Calculated properties

1. Pb6SeS5 (P-62m): HSE06 hole conductivity effective mass (directional harmonic mean) 0.083 m0
2. ordered Sn0.375Ge0.625Se0.125Te0.875 (P1): MS-PBEl calculated largest energy gap near the Fermi level 0.209 eV, calculated energy separation between the highest filled and lowest empty states 0.209 eV
3. Ga4AlN3P2 (C2), (100) slab, 7.7 Å thin film: PBEsol+D3 (remark: doubtful: the cells may differ in a second way, such as a distortion that only some of them made, so their differences needn't come from the stated change) E_vac − E_CBM 4.76 eV
4. InAl3As3Sb (Cm), (010) surface, 8.3 Å film: HSE06 calculated Eg 1.69 eV
5. strontium tellurate (C2/c), (001) slab, 4.1 Å thin film: HSE03 calculated Eg 2.98 eV
6. Ta2SnO6 (C2/m), (010) surface, 5.8 Å film: mBEEF (remark: doubtful: it includes the strain energy of another functional's geometry) surface formation energy 0.71 J m-2
7. SrRh2Ga2 (P4/nmm): MACE-MPA-0 (machine-learned potential) bulk modulus B0 82 GPa
8. rhombohedral LaCuO3, Mg_La, with 25% magnesium: r2SCAN cell parameter a 5.386 angstrom, lattice parameter c 13.20 angstrom, average distance from the dopant site to its 9 nearest neighbors 2.491 angstrom, atomic volume change ΔΩ/Ω0 -3.476 %
9. gamma-trititanium pentaoxide, Ru_Ti (site 2 of 2), 1/12 substitution: r2SCAN D(E) averaged from about 0.4 eV below to about 0.4 eV above EF 0.445 states/eV per atom, spin polarisation near the Fermi level 69.57 %, total spin magnetic moment of the cell 5.99 Bohr magnetons, largest on-site spin moment 0.510 Bohr magnetons
10. WCu5PtNi (I4mm): MACE-MPA-0 (machine-learned potential) Hill shear modulus 58.70 GPa, Young's modulus (Voigt–Reuss–Hill average) 158.8 GPa, max. Γ phonon freq. (computed cell) 234.1 cm⁻¹, mixing energy relative to WPt6Ni and WCu6Ni in the P4/mmm structure -11.41 meV/atom, Poisson's ratio (Hill) 0.352, polycrystalline longitudinal sound velocity 4.599 km/s
11. CeCoGe3 (I4mm), (100) surface, 4.3 Å film: PBEsol workfunction 4.41 eV
12. ZrS2IBr (P-1), free-standing 2D crystal, 1-layer: HSE06+D3 calculated Eg 2.46 eV
13. TiPt3S8 (P-3m1), neutral V_S (site 2 of 4), 48-atom supercell: HSE06+D3(BJ) calculated largest energy gap near the Fermi level 0.331 eV, calculated energy separation between the highest filled and lowest empty states 0.331 eV
14. Ni9Ga3BC2 (P-3m1): r2SCAN D(E) averaged from about 0.4 eV below to about 0.4 eV above EF 0.510 states/eV per atom
15. Y2Sc2GaN5 (R-3m), Pb_Sc, 1/6 substitution: HSE06 (remark: doubtful: it includes the strain energy of another functional's geometry) energy of substitution 7.42 eV
16. Sc3Pd4Ag (R-3m), Co_Pd (next to 3 Ag, 6 Pd and 5 Sc), 1/16 substitution: r²SCAN+rVV10 energy of substitution 1.77 eV
17. AuAg3In8 (Pm-3m), (111) slab, 3.8 Å thin film: PBEsol (remark: doubtful) D(E) averaged from about 0.2 eV below to about 0.2 eV above EF 0.572 states/eV per atom
18. CsMgInAs2 (C2/m), (010) slab, 8.8 Å thin film: N12-SX calculated Eg 1.21 eV
19. NiPdGe (P-62m): r2SCAN crystallographic density Dx 9.730 g/cm³, average nearest-neighbor distance ⟨dNN⟩ 2.482 angstrom, cell parameter a 6.796 angstrom, lattice parameter c 3.043 angstrom, average distance between Pd and its 4 nearest neighbours 2.457 angstrom, average distance between Ni and its 4 nearest neighbours 2.605 angstrom; vs observed: NiPdGe (PbFCl type, P4/nmm): density 9.74 g/cm³ (X-ray density, X-ray diffraction)
20. K2P3 (Fddd), neutral P vacancy (site 1 of 2), 40-atom cell: PBEsol total spin magnetic moment of the cell 1 Bohr magnetons, largest on-site spin moment 0.149 Bohr magnetons
21. ilmenite-type magnesium metagermanate (R-3), C_Ge, 1/8 substitution: vdW-DF-cx (remark: doubtful: it includes the strain energy of another functional's geometry) energy of substitution 3.38 eV
22. Ca2PtAu (P21/m), (110) slab, 10.2 Å thin film: PBEsol calculated Eg 0.00 eV
23. ordered Sc0.625In0.375N (Pmmm), neutral V_N (site 3 of 4), 32-atom supercell: r2SCAN mean radial shift ⟨Δr⟩ of the defect's first neighbours (negative if inward) 0.048 angstrom, maximum host-atom displacement 0.142 angstrom
24. Li3CuAgO4 (Cm): AM05 (remark: doubtful: the cell and its end members may not have kept one structure) mixing energy relative to Li3Cu2O4 and Li3Ag2O4 in the C2/m structure 18.00 meV/atom